Calculated properties

According to MACE-MPA-0 (machine-learned potential), WGeC$_2$ (No. 156) has a formation enthalpy of 0.41 eV per atom.